First-principles data

GGA-PBEsol run on HgBe₃S₂Se₂ (space group Pmm2) finished: electron effective mass m* = 0.25 m0
r²SCAN run on WTaCu₂ (space group P6̄m2) finished: calculated density = 13.98 g/cm3, mean distance to the closest neighbouring atom = 2.722 Å, cell parameter a = 2.722 Å, unit-cell edge length c = 9.108 Å, mean W-site bond distance (CN = 12) = 2.728 Å
optB88-vdW run on SnSeTe (space group P3̄m1), using the PtSeTe cell parameters finished: mean density of states in a window of roughly ±0.2 eV centred on E_F = 0.449 states/eV per atom
GGA-PBEsol run on Sn₂HfGeN₄ (space group Cm), +1% [010] uniaxial strain (remark: without LO-TO splitting) finished: top zone-centre optical mode = 768 cm^-1
GGA-PBEsol run on SrPbMo₂O₈ (space group I4̄) finished: mean high-frequency relative permittivity = 4.589, mean κ_lat (T = 300 K) = 1.598 W/m-K, κ_L (⊥ c, 300 K) = 1.666 W/m-K, lattice thermal conductivity κ_L along c at 300 K = 1.462 W/m-K, direction-averaged lattice contribution to the thermal conductivity at 300 K with every element isotopically pure = 1.603 W/m-K, long-wavelength refractive index n_∞ averaged over polarisation directions = 2.142
DFT-LDA run on WOBr₂I₂ (space group C2/m) (remark: doubtful: it includes the strain energy of another functional's geometry) finished: ΔE_f = -1.14 eV atom⁻¹
r²SCAN run on Li2ZnGeS4 (space group I-42m) (remark: without LO-TO splitting) finished: top zone-centre optical mode = 401 cm^-1
r²SCAN run on SrGeF6 (space group Fm-3m), -1.2% biaxial strain in the (111) plane finished: frequency of the lowest Γ-point optical mode (negative values denote imaginary frequencies) = -37.61 cm^-1, mean high-frequency relative permittivity = 1.795, long-wavelength refractive index n_∞ averaged over polarisation directions = 1.340, birefringence (n_e − n_o) = 0.004